Computed values

[rMS-RPBEl] O2Sb2Se [Immm, No. 71], at 2 GPa: mean density of states in a window of roughly ±0.2 eV centred on E_F = 0.084 states/eV per atom
[DFT-PBEsol] NbPt3 [Pmmn, No. 59], +0.5% (100) biaxial strain: mean density of states in a window of roughly ±0.2 eV centred on E_F = 0.602 states/eV per atom, E_strained − E_unstrained = 1.120 meV atom⁻¹, direction-averaged in-plane stress σ_ip (positive for tension) = 2.444 GPa